DFT results

compound & space group & functional & result \\
\hline
Cs3La3Te5S & Cm, no. 8 & DFT-r2SCAN & mean distance from Te to its 3 nearest neighbours 3.266 Å; mean distance from S to its 3 nearest neighbours 2.917 Å \\
Zr3Te4Se2 & Cm, no. 8 & r²SCAN+rVV10 & mean distance from Te to its 3 nearest neighbours 2.908 Å \\
Bi2Sb2S2TeSe3 & Cm, no. 8 & r²SCAN+D3(BJ) & mean distance from Te to its 3 nearest neighbours 2.971 Å; mean distance from Se to its 3 nearest neighbours 2.878 Å \\
Lu4Te5S & Pm, no. 6 & DFT-HSE06 & mean distance from Te to its 3 nearest neighbours 3.008 Å; mean distance from S to its 3 nearest neighbours 2.690 Å \\
In2Ga2STe3 & Pm, no. 6 & r²SCAN+D3(BJ) & mean distance from Te to its 3 nearest neighbours 2.744 Å \\